tetragonal Y4Ru3Rh intermetallic [P4/mmm, no. 123], neutral Rh-on-Ru antisite (RhRu) (site 1 of 3), 32-atom cell, chemical potentials of the pure elements by SevenNet-l3i5 (machine-learned potential) => defect formation energy -1.17 eV
monoclinic titanium nickel silicide TiNiSi4 [C2/m, no. 12], neutral interstitial B atom (B_i), 36-atom cell, chemical potentials of the pure elements by BEEF-vdW (remark: doubtful: it includes the strain energy of another functional's geometry) => defect formation energy 0.62 eV
In2Ga2P3As [Fmm2], neutral As interstitial, 32-atom cell, from the pure elements by DFT-r2SCAN => defect formation energy 3.03 eV
rhombohedral CaPdCuGa intermetallic [R3m, no. 160], neutral Pd vacancy (VPd), 32-atom cell, chemical potentials of the pure elements by DFT-r2SCAN => defect formation energy 1.48 eV
CaTiIr2Ge [I-4m2], neutral Ti vacancy, 25-atom cell, from the pure elements by PET-OMAD-S (machine-learned potential) => defect formation energy 2.54 eV
trigonal Hf2CoCu3Al2 intermetallic [P3m1, no. 156], neutral Al vacancy (VAl) (next to 3 Co and 3 Cu), 32-atom cell, chemical potentials of the pure elements by DFT-PBEsol => defect formation energy 3.47 eV
rhombohedral strontium calcium yttrium sulfide SrCaY4S8 [R3m, no. 160], neutral S vacancy (VS) (next to 1 Ca, 1 Sr and 2 Y), 28-atom cell, chemical potentials of the pure elements by DFT-PBEsol => defect formation energy 4.47 eV
tetragonal Ti2CuSn intermetallic [P4/mmm, no. 123], neutral Sn vacancy (VSn), 32-atom cell, chemical potentials of the pure elements by r2SCAN+SOC => defect formation energy 3.44 eV
monoclinic Ta3Nb5As3P5 [Cm, no. 8], neutral Nb vacancy (VNb) (next to 4 As and 2 P), 32-atom cell, chemical potentials of the pure elements by DFT-HSE06 (remark: doubtful: it includes the strain energy of another functional's geometry) => defect formation energy 4.47 eV
rhombohedral silver manganese vanadium selenide Ag3Mn3VSe8 [R-3m, no. 166], neutral Se vacancy (Vac_Se) (6-fold site), 30-atom cell, chemical potentials of the pure elements by DFT-r2SCAN => defect formation energy 1.42 eV
PtSTe [C2/m], neutral Pt-on-Te antisite, 36-atom cell, from the pure elements by r2SCAN+rVV10 => defect formation energy 1.35 eV
triclinic LiZnBO3 [P-1, no. 2], neutral Li self-interstitial (Li_i), 48-atom cell, chemical potentials of the pure elements by AM05 (remark: doubtful: it includes the strain energy of another functional's geometry) => defect formation energy 0.90 eV
orthorhombic iron antimonide FeSb4 [C222_1, no. 20], neutral interstitial N atom (N_i), supercell of 30 atoms, under iron-rich conditions by r2SCAN+rVV10 (remark: doubtful: it includes the strain energy of another functional's geometry) => defect formation energy 1.73 eV
monoclinic Zr2Sn3S3Se7 [Cm, no. 8], neutral interstitial F atom (F_i), 30-atom cell, chemical potentials of the pure elements by SG4 (remark: doubtful: it includes the strain energy of another functional's geometry) => defect formation energy -2.86 eV
cubic CaSiF6 [Fm-3m, no. 225], neutral Ca vacancy (VCa), 32-atom cell, chemical potentials of the pure elements by MACE-MPA-0 (machine-learned potential) => defect formation energy 12.66 eV
tetragonal Y2Au4ZnGa3 intermetallic [P-4m2, no. 115], neutral Au vacancy (VAu) (site 3 of 3), 30-atom cell, chemical potentials of the pure elements by DFT-r2SCAN => defect formation energy 1.48 eV